According to ωB97X-D3(BJ), the product complex of the gas-phase ligand exchange Nb((CH3)3CN)(N(CH3)2)3 + AlH(CH3)2 → NbH((CH3)3CN)(N(CH3)2)2 + Al(N(CH3)2)(CH3)2 (singlet) has an interatomic distance R(Nb-N) for the bond cleaved during the reaction of 2.26 Å, a Mayer bond order (MBO) of the Nb–N bond cleaved during the reaction of 0.51, an interatomic distance R(Al-H) for the bond cleaved during the reaction of 4.18 Å, a Mayer bond order (MBO) of the Al–H bond cleaved during the reaction of 0.00, a Nb–H distance (bond formed in the reaction) of 1.81 Å and a Mayer bond order (MBO) of the Nb–H bond created during the reaction of 0.92.